Computed values

TaPt₂S₂Se₄ in Cm by r2SCAN+D3(BJ) => enthalpy of formation -0.61 eV/atom
K₄Ag₂SbBi in Amm2, neutral V_{Ag}, 32-atom cell by HSE06 hybrid DFT => calculated widest gap in the density of states around EF 0.911 eV, calculated HOMO-LUMO energy gap ΔEHL 0.000 eV